DFT results

Crystal & Space group & Method & Result \\
\hline
RbAg$_2$PS$_4$ & I-42m & r2SCAN+rVV10 & ρ 4.20 g/cm3; formation energy ΔE$_{cp}$ relative to the most competing phases -15 meV per atom; cohesive energy per atom 3.47 eV per atom \\
AgAuI2 & I-42d & r2SCAN+rVV10 & ρ 6.88 g/cm3; formation energy ΔE$_{cp}$ relative to the most competing phases 123 meV per atom; cohesive energy per atom 2.51 eV per atom \\
KLi$_2$Zn$_2$Si$_2$ & R-3m & r2SCAN & ρ 2.81 g/cm3; formation energy ΔE$_{cp}$ relative to the most competing phases 59 meV per atom; cohesive energy per atom 2.51 eV per atom; density of states at the Fermi level 0.40 per eV per atom \\
Na$_2$NiRuAs$_2$ & Ibam & r2SCAN & ρ 5.38 g/cm3; formation energy ΔE$_{cp}$ relative to the most competing phases 9 meV per atom; cohesive energy per atom 3.60 eV per atom; density of states at the Fermi level 0.59 per eV per atom \\